First-principles data

PdPtBe₄ (space group P4/mmm, no. 123) by DFT-r2SCAN → density 9.04 g/cm³, energy above competing phases 128 meV/atom, cohesive energy 4.60 eV/atom, states at Fermi level 0.31 per eV per atom
Ba₂Bi₃ (space group I4̄3d, no. 220) by DFT-r2SCAN → density 6.95 g/cm³, energy above competing phases 216 meV/atom, cohesive energy 2.91 eV/atom, states at Fermi level 0.95 per eV per atom
NaSrCa₂Nb₄O₁₂ (space group Pm, no. 6) by DFT-r2SCAN → density 5.07 g/cm³, energy above competing phases 26 meV/atom, cohesive energy 6.35 eV/atom, states at Fermi level 0.26 per eV per atom
MgGa2GeN4 (space group Cmc21) by DFT-r2SCAN → density 5.27 g/cm³, energy above competing phases 26 meV/atom, cohesive energy 4.47 eV/atom
CaTaN₂ (space group R3̄m, no. 166) by DFT-PBEsol → density 8.77 g/cm³, energy above competing phases -46 meV/atom, states at Fermi level 0.30 per eV per atom
Be₅PoTe₄ (space group I4̄, no. 82) by r2SCAN+rVV10 → density 5.55 g/cm³, energy above competing phases 2 meV/atom, cohesive energy 3.58 eV/atom
BC₂As (space group I4̄2d, no. 122) by DFT-r2SCAN → density 5.04 g/cm³, energy above competing phases 395 meV/atom, cohesive energy 5.74 eV/atom
CoNi₃Ge₃Sb₉ (space group R3̄, no. 148) by DFT-r2SCAN → density 7.26 g/cm³, cohesive energy 3.43 eV/atom, states at Fermi level 0.009 per eV per atom
H₂Se₄O₉ (space group P1̄, no. 2) by r2SCAN+rVV10 → density 3.72 g/cm³, energy above competing phases 25 meV/atom, cohesive energy 3.51 eV/atom
CrMoF₆ (space group R3̄, no. 148) by r2SCAN+U → density 4.23 g/cm³, energy above competing phases -6 meV/atom
CaRhAl₄ (space group Pmma, no. 51) by DFT-r2SCAN → density 3.78 g/cm³, energy above competing phases 28 meV/atom, cohesive energy 4.29 eV/atom, states at Fermi level 0.24 per eV per atom
CrTaO₄ (space group P2/m, no. 10) by r2SCAN+U → density 7.08 g/cm³, energy above competing phases 88 meV/atom
Ba₃Pb₃Ti₅GeO₁₈ (space group Cm, no. 8) by DFT-r2SCAN → density 6.92 g/cm³, energy above competing phases 26 meV/atom, cohesive energy 5.90 eV/atom
YZrN₂ (space group R3̄m, no. 166) by DFT (LDA) → density 6.86 g/cm³, energy above competing phases -13 meV/atom, states at Fermi level 0.23 per eV per atom
CaRhH₃ (space group Pm3̄m, no. 221) by DFT-PBEsol → density 5.13 g/cm³, energy above competing phases -24 meV/atom, states at Fermi level 0.17 per eV per atom
Cd7In6Si4As16 (space group I-43m) by r2SCAN+rVV10 → density 5.51 g/cm³, energy above competing phases 99 meV/atom, cohesive energy 2.98 eV/atom, states at Fermi level 0.10 per eV per atom
Mg10Cr3S13 (space group R3) by DFT-r2SCAN → density 3.02 g/cm³, energy above competing phases 26 meV/atom, cohesive energy 4.00 eV/atom
CdGaAsS (space group Pca21) by r2SCAN+rVV10 → density 5.08 g/cm³, energy above competing phases 19 meV/atom, cohesive energy 3.22 eV/atom
Sr₃DyMn₂O₈ (space group Amm2, no. 38) by DFT-r2SCAN → density 6.18 g/cm³, energy above competing phases 26 meV/atom, states at Fermi level 0.06 per eV per atom
Tl₂PbVO₄ (space group P2₁/m, no. 11) by r2SCAN+U → density 6.98 g/cm³, energy above competing phases 72 meV/atom
Sr₃W₅N₁₂ (space group I4₁32, no. 214) by DFT-r2SCAN → density 8.01 g/cm³, energy above competing phases 6 meV/atom, cohesive energy 5.92 eV/atom
ScNbSe₂ (space group P6̄m2, no. 187) by DFT-r2SCAN → density 6.52 g/cm³, energy above competing phases 229 meV/atom, cohesive energy 5.11 eV/atom, states at Fermi level 0.23 per eV per atom
RbAg₂ (space group P6/mmm, no. 191) by r2SCAN+rVV10 → density 5.34 g/cm³, energy above competing phases 190 meV/atom, cohesive energy 2.20 eV/atom, states at Fermi level 0.25 per eV per atom
LiNbO3-type ZnSnO₃ by DFT-r2SCAN → density 6.86 g/cm³, energy above competing phases 32 meV/atom, cohesive energy 4.39 eV/atom
(OF₂)(SF₆) (space group P1, no. 1) by r2SCAN+rVV10 → density 2.63 g/cm³, cohesive energy 2.68 eV/atom
MgZnO₂ (space group P4̄m2, no. 115) by DFT-r2SCAN → density 4.28 g/cm³, energy above competing phases 69 meV/atom, cohesive energy 4.45 eV/atom
CsAcS2 (space group R-3m) by r2SCAN+rVV10 → density 5.09 g/cm³, energy above competing phases -114 meV/atom, cohesive energy 4.88 eV/atom
Mn2PdO6 (space group P-31m) by r2SCAN+U → density 6.04 g/cm³, energy above competing phases 51 meV/atom
TiSnF₆ (space group C2, no. 5) by DFT-PBEsol → density 3.81 g/cm³, energy above competing phases 9 meV/atom
TlNdSe₂ (space group R3̄m, no. 166) by r2SCAN+rVV10 → density 6.90 g/cm³, energy above competing phases -29 meV/atom
Ag2CuO4 (space group I41/a) by r2SCAN+U → density 5.73 g/cm³, energy above competing phases 96 meV/atom
RaBa₃Ce₄As₈ (space group R3̄m, no. 166) by r2SCAN+rVV10 → density 6.01 g/cm³, cohesive energy 4.59 eV/atom